ZnS [P63mc], -0.8% biaxial strain in the (0001) plane | PBEsol | energy relative to the unstrained cell: 1.530 meV/atom | mean in-plane stress, positive in tension: -1.304 GPa
MgCd2SSe2 [Imm2], -3.6% biaxial strain in the (001) plane, other dimensions held | AM05 | energy relative to the unstrained cell: 26.71 meV/atom | mean in-plane stress, positive in tension: -4.619 GPa